First-principles data

Compound  Space group  Theory  Volume [Å³ per atom]
GaB$_2$Al$_3$N$_6$  P31m  DFT (r2SCAN)  8.9
GaB$_3$As$_4$  P$\bar{4}$3m  DFT (PBE)  16.2